We ran r2SCAN meta-GGA on intermetallic TaW3 (Immm, #71) and found that its net spin moment is 0.00 Bohr magnetons per atom. When MnAsS3 (C2/m, #12) is calculated with HSE06 hybrid DFT, the theoretical smallest direct gap is 2.45 eV and the theoretical energy gap including spin-orbit interaction is 2.35 eV. We ran QSGW with the vertex on Sc4C3 (I-43d) and found that its fundamental gap from vertex-corrected quasiparticle self-consistent GW is 1.08 eV and its smallest direct gap in vertex-corrected quasiparticle self-consistent GW is 1.08 eV. When intermetallic Sr3Rh2Sn7 (151) (Cmmm, #65) is calculated with r2SCAN meta-GGA, the specific surface energy is 0.65 J/m^2.